LDA predicts that the (110) surface plane of V-Ir-Co-Al compound VIrCoAl (F4̄3m, No. 216) (8.3 Å film) (remark: doubtful: it includes the strain energy of another functional's geometry) has a specific surface energy of 2.30 J/m².
optPBE-vdW predicts that a neutral sulfur-site vacancy (5-fold site) in La₄MnOS₆ (P6₃mc, No. 186) (24-atom cell) (remark: not the ground state) has a M_tot per cell of 8.001 Bohr magnetons and a maximum local spin moment of 3.845 Bohr magnetons.
HSE06 gives Hf6InGaN (F-43m) a calculated band-gap energy of 0.00 eV.
PBEsol predicts that the Fe-Ni-Cu compound Fe₃Ni₂Cu (C2, No. 5) has a magnetic moment of 1.47 μB/atom.
r2SCAN predicts that lead replacing aluminum in zinc-blende AlAs (F4̄3m, No. 216) (1 in 27) has a unit-cell edge length a of 5.707 Å, a ⟨d_NN⟩ (dopant site, 4-fold coordination) of 2.734 Å and a ΔV_atom/V_atom of 1.529 %.
HSE06 predicts that selenium replacing bromine in NaCaClBr₂ (Cmcm, No. 63) (1 in 12) has a unit-cell edge length a of 4.185 Å, a b-axis length of 13.66 Å, a cell length c of 10.03 Å, a ⟨d_NN⟩ (dopant site, 2-fold coordination) of 2.957 Å and a ΔV_atom/V_atom of 0.627 %.
PET-MAD-S 1.6 (machine-learned potential) gives AlS (aluminum sulfide) (Pnnm, No. 58) a formation enthalpy of -0.99 eV/atom.
PBEsol predicts that the (100) surface plane of Cs₂PdHgCl₆ (cesium palladium mercury chloride) (I4/mmm, No. 139) (11.1 Å film) has an electron affinity (EA) of 4.96 eV.
HSE06 predicts that the (100) surface plane of Rb₄GaI₅ (rubidium gallium iodide) (I4, No. 79) (16.9 Å film) has an electron affinity (EA) of 1.50 eV.
r2SCAN predicts that niobium replacing titanium in Zr₃Ti₂Sb₃ (zirconium titanium antimonide) (P6₃/mcm, No. 193) (1 in 8) has a density of states within about 0.4 eV of the Fermi energy of 0.828 states/eV per atom.
r²SCAN+rVV10 predicts that lead replacing bismuth in BiCrS₃ (bismuth chromium sulfide) (P1̄, No. 2) (1 in 6) has a substitutional energy of -0.07 eV.
v2-sregTM gives the Zr-Co-Ni compound Zr₄CoNi (I422, No. 97) a density of states within about 0.2 eV of the Fermi energy of 1.202 states/eV per atom.
PBEsol gives SrTiNiAs₂ (strontium titanium nickel arsenide) (I4̄m2, No. 119) an average volume per atom of 19.5 Å³ per atom.
LDA gives a (101) thin film of Fe-Co-Pd compound Fe₂Co₂Pd (about 11 Å thick (on the ordered crystal's own axes), with Mn for the outermost Co) a density of states within about 0.2 eV of the Fermi energy of 0.839 states/eV per atom, a degree of spin polarisation around E_F of -41.22 % and a maximum local spin moment of 3.975 Bohr magnetons.
r2SCAN predicts that the Nb-Pt-Sn compound NbPt₆Sn (P4/mmm, No. 123) has a density of states within about 0.4 eV of the Fermi energy of 0.572 states/eV per atom.
PET-OMat-S (machine-learned potential) predicts that CaMg5Ag2 (Immm) has a min. optical phonon freq. at Γ (imag. as negative) of 73.40 cm-1.
HISS predicts that Pt substituting for Si in Bi2Si3O9 (P63/m) (1 in 6) has a calculated largest energy gap near the Fermi level of 2.438 eV and a calculated occupied-unoccupied gap of 2.438 eV.
HSE06 predicts that Ba₃Sc₂O₇ (barium scandium oxide) (I4/mmm, No. 139) (remark: doubtful: a missing or small moment may come from starting with too little spin, or none) has a density of states within about 0.4 eV of the Fermi energy of 0.749 states/eV per atom.
r2SCAN gives the (010) surface plane of V-W-Mo compound V₃W₃Mo₂ (Immm, No. 71) (6.5 Å film) a specific surface energy of 3.29 J/m².
PBEsol predicts that the (110) surface plane of Mn-Zn-Ga compound Mn₅ZnGa₄ (P4/mmm, No. 123) (7.6 Å film) has a density of states within about 0.2 eV of the Fermi energy of 0.712 states/eV per atom, a degree of spin polarisation around E_F of -7.68 % and a maximum local spin moment of 3.120 Bohr magnetons.
r2SCAN predicts that the neutral barium self-interstitial in Ba-Cu-Ga compound Ba₂CuGa₇ (P4mm, No. 99) (30-atom cell, from the pure elements) (remark: doubtful) has an E_f of 4.16 eV.
r2SCAN gives zinc replacing nickel (6-fold site) in Ni₂Mo₃O₈ (nickel molybdenum oxide) (P6₃mc, No. 186) (1 in 4) a M_tot per cell of 6 Bohr magnetons and a maximum local spin moment of 1.656 Bohr magnetons.
r2SCAN gives AgSi2As3 (Cc) an average distance from As to its 4 nearest neighbors of 2.441 Å.
LDA predicts that the (001) surface of CsBH4 (F-43m) (14.4 Å film) has a calculated smallest direct gap of 5.166 eV.
BLYP predicts that a neutral Ge vacancy (site 2 of 3) in Sn3Si4Ge7 (R3) (28-atom cell, from the pure elements) (remark: doubtful: a label or description may not fit the structure that was computed) has an E_f of 2.46 eV.
r²SCAN+D3(BJ) predicts that TaNbMoWSe₈ (Pm, No. 6) has a theoretical density of 7.744 g/cm3, a ⟨d_NN⟩ of 2.555 Å, a unit-cell edge length a of 5.865 Å, a b-axis length of 3.381 Å, a cell length c of 12.96 Å and a β (conventional cell) of 98.66 °.
PBEsol predicts that the (101) surface plane of Tl₂PtCl₄Br₂ (I4/mmm, No. 139) (11.4 Å film) has a calculated band-gap energy of 1.33 eV.
r2SCAN gives the Pt-Ni-Cu compound Pt₂NiCu₅ (P4̄m2, No. 115) a formation enthalpy of -0.12 eV/atom.
r²SCAN+SOC gives Nb substituting for W (next to 6 V and 2 W) in V3W5 (Im-3m) (1 in 20) a density of states within about 0.4 eV of the Fermi energy of 0.705 states/eV per atom.
r²SCAN+SOC gives Cs₂CaZn₂Se₄ (cesium calcium zinc selenide) (C2/m, No. 12) a directional harmonic mean hole mass ⟨1/m_h*⟩⁻¹ of 0.677 m_e.
HSE06 gives RbCaCl₃ (rubidium calcium chloride) (R3c, No. 161) a calculated smallest direct gap of 6.585 eV.
r2SCAN gives PdNi3Se6 (R3) a unit-cell edge length a of 6.206 Å and a cell length c of 16.26 Å.